DFT results

formula, space group, method, remark, energy of mixing from LuLaB8 and LuYB8 in the Pmc21 structure [meV/atom]
monoclinic Lu2LaYB16, Pm, LDA, doubtful: it includes the strain energy of another functional's geometry, 2.321